Task: estimate the HSE06@PBE result for ordered In0.5Al0.5P0.5Sb0.5 (space group Pmm2, orthorhombic) (under uniaxial strain of +1.2% in the [001] direction).
Answer: calculated E_gap 0.8 eV